At the DFT-r2SCAN level, ScTa₆Cl₁₈ [#148] shows a shortest Ta–Cl distance of 2.43 angstrom and a shortest Sc–Cl distance of 2.51 angstrom. At the DFT-r2SCAN level, Ca₂BiZrO₆ [#146] shows a shortest Zr–O distance of 2.05 angstrom, a shortest Bi–O distance of 2.19 angstrom and a shortest Ca–O distance of 2.31 angstrom.